Calculated properties

* decomposition SiICH₃* → CH₃* + SiI* on Si/Ti-terminated C54-structured TiSi₂(131) (axes a < b < c): RPBE//rev-vdW-DF2 (remark: not checked against measurements) ΔE of reaction with adsorbates at infinite separation -0.20 eV
* the reaction CH3CHCH2* → CH3CHCH* + H* on Si-terminated Mo5Si3(110): optB88-vdW//rev-vdW-DF2 (remark: not checked against measurements) ΔE of reaction with adsorbates at infinite separation 0.11 eV
* MoF₅* + H* → MoF₄* + HF* on Mo/Si-terminated tetragonal MoSi₂(110): rev-vdW-DF2 (remark: this method puts whole depositions too far uphill) ΔE of reaction with adsorbates at infinite separation 0.32 eV
* a-Si₃N₄ with 4.3 NH₂/nm² and 4.3 NH/nm², etch step (*N)2SiF2 + HF(g) + NH3(g) → (*N)SiF3 + *NH + NH3(g) (HF breaking the Si-N back bond, with NH3 as the proton's relay; once the site has reacted with 1 HF), Si center, neighbors before reaction F (1.59 Å), F (1.60 Å), N (1.71 Å) and N (1.73 Å), scission of the 1.71 Å bond, 1.16 nm² cell: HSE06-D3(BJ)//r²SCAN+rVV10 (remark: not checked against measurements; its edge-sharing tetrahedra may be unusually reactive; one patch of a glass that a learned potential made; one site of one small amorphous model; the surface is metastable, as it has a lower form) ΔE (separated reactants → separated products) -0.82 eV, relative energy of the adsorbed product state (separated reactants = 0) -1.10 eV
* otherwise clean AlN(10-10), reaction Zn(C2H5)2(g) + NH2* → NH(ZnC2H5)* + C2H6(g) (exchange with a surface group; the two bonds swap partners) at a surface Al atom, a neighbouring N bears H, 1.23 nm² cell: RPBE//r²SCAN+rVV10 (remark: not checked against measurements) ΔE_rxn (separated reactants → separated products) -0.87 eV, relative energy of the adsorbed product state before desorption (separated reactants = 0) -0.68 eV, energy cost of releasing the product molecule from the surface into the gas phase -0.19 eV
* surface step Al(C₂H₅)₃I* + Cu* → Al(C₂H₅)₂I* + Cu(C₂H₅)* on the Al/Cu-terminated (101) surface of θ-CuAl₂: rev-vdW-DF2 (remark: this method puts whole depositions too far uphill; a bond is so stretched that an adsorbate may be little more than its pieces) ΔE of reaction with adsorbates at infinite separation -0.54 eV
* hydrogen-terminated silicon (110) with one Si-H bond per top-layer atom, etch step (*Si)(*SiH)SiF2 + F2(g) → (*Si)SiF3 + *SiHF (F2 breaking the Si-Si chain bond; once the site has reacted with 1 HF), simulation cell of 1.25 nm²: r²SCAN+rVV10 (remark: not checked against measurements; the molecule's second half may instead land elsewhere or escape) product energy relative to the separated reactants -7.61 eV
* SiF₄(ads) → SiF₃(ads) + F(ads) on tetragonal WSi₂(112) (Si termination, Si precoverage 14.5 nm⁻²), in-plane cell area 1.24 nm²: optB88-vdW//rev-vdW-DF2 (remark: not checked against measurements; an adsorbed state may be short-lived; the surface itself rearranges; the search may have missed a lower arrangement of the layer) ΔE of reaction with adsorbates at infinite separation -1.17 eV
* OSG (SiCOH) with a Si-CH₂-Si to Si-O-Si ratio of 1:3 (Si₃₂C₁₆O₄₈H₃₂ cell), reaction Si-C + H2S → Si-SH + H-C of one molecule with one Si-C bond, attack at the Si of one SiO2C2 unit, 1.86 Å bond taken as typical, leaving C attached to 2 H and 2 Si at 107°, 110° and 115° to this bond: rev-vdW-DF2 on r²SCAN+rVV10 geometries (remark: the same calculation in r2SCAN+rVV10 missed its lab check on reaction energies; the glass is a bond-switching model) net reaction energy E_rxn (reference: molecule in vacuum and empty glass matrix, negative values favorable) 0.65 eV
* CH₃OH* dissociation to CH₂OH* and H* on the Ir(211) surface at a Cp precoverage of 1.6 nm⁻², in-plane cell area 1.82 nm²: RPBE//rev-vdW-DF2 (remark: not checked against measurements) ΔE of reaction with adsorbates at infinite separation -0.62 eV
* bare TiN(100), reaction InMe2* → InMe* + Me* (further dissociation; following InMe3 → InMe2* + Me*; the grafted In is bonded to one N of the surface), 1.16 nm² cell: r²SCAN+rVV10 (remark: not checked against measurements; its electronic state is in doubt; the reference surface relaxed to a lower form) Δ_rE 0.08 eV
* decomposition of surface-bound CH₃OH to surface-bound CH₂OH and H on Mo(321) with 3.0 coadsorbed (CH₃)₃CN per nm², in-plane cell area 1.67 nm²: RPBE//rev-vdW-DF2 (remark: not checked against measurements; the layer has a lower arrangement that the search missed; the search may have missed a lower arrangement of the layer) ΔE of reaction with adsorbates at infinite separation -0.61 eV
* surface reaction cyclo[C(CHC)CH(O)CHCHCH](ads) → cyclo[C(CHC)CH(O)CHCCH](ads) + H(ads) on Rh(100): RPBE//rev-vdW-DF2 (remark: not checked against measurements) ΔE of reaction with adsorbates at infinite separation 0.68 eV
* non-crystalline InGaZnO₄ with 6.9 surface OH per nm², reaction O-WCl4* + H2O → O-WCl3(OH)* + HCl (co-reactant's ligand exchange; following O-H* + WCl5 → O-WCl4* + HCl; the grafted W is bonded to one O and one OH of the surface), A = 1.16 nm² per surface cell: rev-vdW-DF2//r²SCAN+rVV10 (remark: not checked against measurements; charge probably enters the slab's conduction band, so it's sensitive to the k-mesh and method; one patch of a glass that a learned potential made; other bonds change too; the reference surface relaxed to a lower form; the starting fragment isn't quite the equation's) ΔE_rxn from the separated reactants to the separated products -0.21 eV
* CH₂CH* → CH₂* + CH* on the Si-terminated HfSi(210) surface (b < c < a): rev-vdW-DF2 (remark: not checked against measurements) ΔE of reaction with adsorbates at infinite separation 0.01 eV
* Co(CO)₂* → Co(CO)* + CO* on Al(CH₃)-precovered (6.6 nm⁻²) Al/Co-terminated CoAl(110), in-plane cell area 0.91 nm²: r²SCAN+rVV10//rev-vdW-DF2 (remark: this method puts whole depositions too far uphill; the layer rearranges into a higher form than its reference, and a lower one may exist; an adsorbed state may be short-lived; the slab's lower magnetic state isn't used) ΔE of reaction with adsorbates at infinite separation -0.88 eV